adsorbed CH2 on Ru(0001) bearing 1.3 preadsorbed 1,1,1,5,5,5-hexafluoroacetylacetonate (hfac) groups per nm² (1.59 nm² cell, hfac: hexafluoroacetylacetonate) was studied in rev-vdW-DF2 (remark: this method missed its lab check on clean surfaces; the clean surface's cell may differ in width), where its E_ads − E_ads(clean surface), positive if weaker equals -0.05 eV.

Au on Si's site next to interstitial Fe in diamond cubic Si in Fd-3m (in its lowest form at each charge) was studied in DFT-r2SCAN (remark: the spin is unsure), where its E(+1/0) - E_VBM equals 0.26 eV, its shift per unit pressure of the (+1/0) defect level measured from the valence band edge, E_T − E_V equals 1 meV/GPa and its pressure coefficient of the energy separation from the (+1/0) level up to the CBM equals -18 meV/GPa.

Within DFT-PBEsol, Vac_Sn-mediated Ta_Sn diffusion in rutile O2Sn (path: the lowest for long-range travel along one line, charge -3) (remark: not checked against measurements) is found to have a ΔP_min, lowest principal value of the transition-state elastic dipole tensor less the orientational average of the ground-state one (P > 0 for expansion) of -10.4 eV, a ΔP_2 (ΔP_1 ≤ ΔP_2 ≤ ΔP_3), principal values of the saddle-point elastic dipole minus the orientation-averaged ground-state dipole, positive = expansive of -6.9 eV and a maximum eigenvalue of the elastic dipole difference P_saddle − ⟨P_gs⟩, with ⟨ ⟩ the average over orientations (positive = expansive) of 16.2 eV.

MoOF4(ads) on NH-precovered Mo(110) with a NH areal density of 10.7 × 10^14 cm⁻² (slab cell with a surface area of 1.12 nm²) was studied in r²SCAN+rVV10//rev-vdW-DF2 (remark: the same calculation in rev-vdW-DF2 missed its lab check on clean surfaces; it may split as it lands), where its E_ads − E_ads(clean surface), positive if weaker equals 1.22 eV.

Within ωB97M-V/SMD//B3LYP-D4, the aqueous cleavage of the Si-H bond of SiH(SiH3)2-H (a cluster model of silicon) by HF (2 further explicit waters, etchant at 1 mol/L, associative path) (remark: this method missed its lab check) is found to have an electronic energy of the entrance-channel complex relative to the separated-reactant asymptote of -15.8 kJ mol⁻¹, an electronic energy of the first transition structure (Si–F formation accompanied by 2 H transfers) measured from the reactants at infinite separation of 60.7 kJ mol⁻¹, an electronic energy ΔE of the addition intermediate referenced to the free reactants of 60.6 kJ mol⁻¹, an electronic energy at the second saddle point (breaking Si···H bond, transfer of H) with the separated reactants taken as zero of 61.5 kJ mol⁻¹ and a product complex (PC) electronic energy relative to infinitely separated reactants of -65.3 kJ mol⁻¹.

Within harmonic transition-state theory on r²SCAN+rVV10//rev-vdW-DF2, Ti(CH3)Cl3(ads) → Ti(CH2)Cl3(ads) + H(ads) on TiSi2(111) (C54 phase, Si termination, Cl precoverage 10.3 nm⁻²) (slab cell with a surface area of 1.36 nm²) (remark: the same calculation in rev-vdW-DF2 missed its lab check on clean surfaces' barriers; the layer has a lower arrangement that the search missed; the surface itself rearranges; counts from the reactant's rearranged layer; the top may be too high, as its layer is in a higher form than the reactant's; may include a further rebuilding of the surface; may be too fast, as any rise to the separated fragments isn't counted) is found to have a log10 γ (reaction probability per gas-phase collision with the surface, no blocking by the layer, 300 °C) of -18.1.

The band of the Al-O stretch of OH bonded to Al and Hf (mixed with the rock of CH2 bonded to Al and C; one mode per cell) at the reacting site after the step O-H* + AlEt3 → O-AlEt2* + C2H6 on hydroxyl-terminated monoclinic HfO2(-111) with 2.3 terminal and 2.3 bridged OH per nm² (1.3 nm² per periodic cell) was studied in r²SCAN+rVV10 (remark: such values missed their lab check in r2SCAN+rVV10; the product may have lower forms), where its harmonic wavenumber equals 615 cm^-1.

Within r²SCAN+rVV10, the originally bare (1-102) face of alpha-Al2O3 after uptake of 4.1 HBr molecules per square nanometer (1.22 nm² slab cell) is found to have a Q_Bader (mean, before modification) of surface O that ends up bonded to 1 added H of -1.70 e, an average Bader charge on surface O atoms with 1 added H, after surface modification of -1.55 e, a starting mean length of the surviving O–Al back bonds at surface O to which 1 added H will be bonded of 1.845 angstrom and a mean bond distance from surface O carrying 1 added H to its back-bonded Al neighbors, intact bonds, after modification of 1.951 angstrom.

Within HSE06-D3(BJ)//r²SCAN+rVV10, the etch step (*CH2)SiF3 + HF(g) + NH3(g) → *CH3 + NH3(g) + SiF4(g) (HF breaking the last Si-C back bond, with NH3 as the proton's relay) on α-cristobalite SiO2(101) with 4.9 single silanols per nm² (1.63 nm² cell) (remark: not checked against measurements; a proton is already shared or passed in the adsorbed state) is found to have an E_coads (both molecules before reaction, negative when bound) of -1.58 eV.

Within DFT-r2SCAN, an In atom (neighbours O at 2.12, 2.13, 2.14, 2.18 and 2.22 Å; nearest metal Ga at 3.15 Å; 2.54 Å from the defect) at interstitial H (charge +1; as a hydroxyl; nearest metals In at 2.5 Å, Zn at 2.5 Å, In at 2.6 Å, In at 2.8 Å and In at 3.0 Å) in amorphous In-Ga-Zn-O (In:Ga:Zn = 4:1:1) (remark: not checked against measurements; a learned potential made the glass; without the cell's charged background, about 0.2 eV higher per unit of positive charge; with the core hole its sign may differ) is found to have an initial-state In 1s core-level binding energy shift relative to the In average in the defect-free film of 0.74 eV and an initial-state ΔBE(In 1s) vs. the same atom without the defect of 0.49 eV.

Within RPBE//rev-vdW-DF2, the reaction Zr(cyclo[C(CH3)CHCCHCH])(CH3O)(MeCp)(CH3)* → Zr(CH3O)(MeCp)(CH3)* + cyclo[C(CH3)CHCCHCH]* on Al-terminated D023-ZrAl3(110) is found to have a transition-state energy relative to the adsorbed reactant of 0.73 eV.

Within r²SCAN+rVV10, bromine-doped 2H-WSe2 (P63/mmc) at a doping level of 6.7×10²⁰ atoms/cm³ (2.08% Se-site substitution) (bulk layered crystal, periodic neutral dopants, undoped r2SCAN+rVV10 lattice, site symmetry 3m) (remark: not checked against measurements) is found to have a ⟨d_NN⟩ around Br of 2.622 angstrom, an off-site displacement of the bromine atom of 0.09 angstrom and an avg. NN bond length of the replaced host atom (undoped) of 2.533 angstrom.

the (1 1 1) PbTe surface in Fm-3m (slab thickness 18.9 Å, surface cell 1×1, ions relaxed, plane spacing d = 1.89 Å at the cut, as-cut terminations Te and Pb, Te side, Te atom nearest the vacuum) was studied in DFT-r2SCAN (remark: may depend on the slab's thickness), where its atomic displacement along the outward surface normal from the bulk-truncated position equals 0.25 angstrom, its lateral displacement relative to the bulk-terminated position equals 0.00 angstrom, its Bader effective charge Q equals -0.48 e and its shortest Te-Pb interatomic distance equals 3.06 angstrom.

a single Pt adatom at an A step (with a square microfacet) of Os(0001) was studied in transition-state theory on RPBE with r²SCAN+rVV10's prefactor (remark: the same calculation in r2SCAN+rVV10 missed its lab check on barriers), where its k_hop,down per path (T = 25 °C) equals 3.7e+06 s⁻¹, its k_hop,down per path (T = 100 °C) equals 5.1e+07 s⁻¹, its k_hop,down per path (T = 250 °C) equals 1e+09 s⁻¹ and its k_hop,down per path (T = 400 °C) equals 5.3e+09 s⁻¹.

A Mo substitutional on Ti in rutile O2Ti in P4_2/mnm (charge -1, spin 3/2, about D2h symmetry, nucleus: Ti with 6 O at 1.92 to 2.00 Å, 3.56 Å from the atom with the most spin, mean of 4 alike) was studied in r²SCAN on HSE06 geometries (remark: hardly checked against measurements for such a metal; much of the isotropic part may be the PAW potential's error; the orbital term is left out, and may be large; in a test radical the isotropic part was over 25% off the all-electron value), where its ⁴⁷Ti Fermi contact term a_iso equals -1.01 MHz.

Within binary-encounter-Bethe (BEB) theory on G0W0 levels//ωB97X-D3(BJ), gaseous InClBr2 (name: dibromochloroindium) (remark: this method missed its lab check) is found to have a total electron-impact ionization cross section at the peak of 15.3 Å².

An In substitutional on Mo in CMo in P-6m2 (rich limits from the elemental reference phases or the onset of spontaneous vacancy formation, neglecting secondary compound phases) was studied in DFT-r2SCAN (remark: not checked against measurements), where its In impurity formation energy in the Mo-rich limit, referenced to bulk In equals 5.16 eV and its In impurity formation energy in the C-rich limit, referenced to bulk In equals 4.73 eV.

Within G0W0@ωB97X-D3(BJ)//ωB97X-D3(BJ), gaseous FeCpH(CO) (name: carbonyl(cyclopentadienyl)hydridoiron) (remark: not checked against measurements) is found to have a binding energy of the occupied level numbered 19 from the HOMO, degenerate sets counted once of 18.3 eV, a binding energy of the occupied level numbered 20 from the HOMO, degenerate sets counted once of 19.0 eV, a binding energy of the occupied level numbered 21 from the HOMO, degenerate sets counted once of 22.9 eV, a binding energy of the occupied level numbered 22 from the HOMO, degenerate sets counted once of 27.4 eV and a binding energy of the occupied level numbered 23 from the HOMO, degenerate sets counted once of 34.8 eV.

one Ne atom on free-standing monolayer 1H-MoS2 with a vacancy of one Mo and three of its S neighbours (cut from the upper face) (in its physisorption well on the upper side) was studied in r²SCAN+rVV10 (remark: the defect has reconstructed, with an atom moved to another site), where its z − z_mid (height above the sheet's mid-plane) equals 3.12 angstrom, its lateral dist. to defect center equals 1.82 angstrom, its Bader charge on Ne equals -0.02 e, its shortest guest–sheet Ne–Mo distance equals 3.80 angstrom, its shortest guest–sheet Ne–S distance equals 3.52 angstrom and its displacement of the most displaced sheet atom equals 0.01 angstrom.

TS4 for the aqueous cleavage of the Si-N bond in the SiF3-NHCH3 cluster model of SiCN by H3PO4 (3 further explicit waters, etchant at 1 mol/L, associative path; at this point: H transfer) was studied in B3LYP-D4/C-PCM, where its d(Si–N) for the bond to the leaving group equals 1.946 angstrom and its imaginary frequency magnitude equals 423 cm^-1.

Within RPBE on r²SCAN+rVV10 geometries, (001)-oriented polar orthorhombic Hf0.5Zr0.5O2 (space group Pca2_1) between short-circuited (111)-oriented silver electrodes (8 cation planes thick, ordered alloy, fcc Ag strained to fit the film, abrupt single-domain model, polarization counted from cubic fluorite, polarized from bottom to top, with one O moved from the film's outermost layer into the electrode at the top interface, one per 79 Å², neutral cell) (remark: the same calculation in r2SCAN+rVV10 missed its lab check; includes a change in the film far from the defect) is found to have an energy to transfer that O atom into the electrode of 4.88 eV.

Within r²SCAN + T-matrix, a C substitutional on B in BN in F-43m (uncharged, spin magnetic moment 1 μ_B) (remark: not checked against measurements; leaves out scattering by the defect's spin or reorientation) is found to have a lowest resonant phonon-scattering frequency, sharp or broad, from the scattering phase shifts of 24 THz.

Within r²SCAN+rVV10, tetragonal (P42/nmc) ZrO2 with La on 12.5% of the cation sites and Mo on 6.25% of the cation sites (stress-free, one quasi-random Zr26La4Mo2O64 cell) (remark: not checked against measurements; the tetragonal cell is distorted, and is tetragonal only on average) is found to have a shortest pseudocubic lattice parameter of 5.154 angstrom, a length of the middle pseudocubic axis of 5.170 angstrom and a longest pseudocubic axis of 5.300 angstrom.

AlCl3* → AlCl2* + Cl* on a NiAl(110) slab (Al/Ni-terminated) with a preadsorbed EtCp coverage of 3.0 nm⁻² (slab cell with a surface area of 1.64 nm²) was studied in harmonic transition-state theory on r²SCAN+rVV10//rev-vdW-DF2 (remark: the same calculation in rev-vdW-DF2 missed its lab check on clean surfaces' barriers; any barrier to entering the layer is left out; may be too fast, as any rise to the separated fragments isn't counted), where its log10 γ (reaction probability per gas-phase collision with the surface, no blocking by the layer, 300 °C) equals 0.0.